DFT results

Formula & Symmetry & Theory & Ga 4s PDOS per atom integrated over occupied states & Mean energy of the filled gallium 4s states measured from the Fermi level [eV] & Ga 4p PDOS per atom integrated over occupied states & Mean energy of the filled gallium 4p states measured from the Fermi level [eV] & B 2p PDOS per atom integrated over occupied states & Mean energy of the filled boron 2p states measured from the Fermi level [eV] \\
\hline
La2Ru2Ga2B & C2/m & r²SCAN & 1.1 & -6.45 & 2.1 & -2.14 & 2.1 & -2.86 \\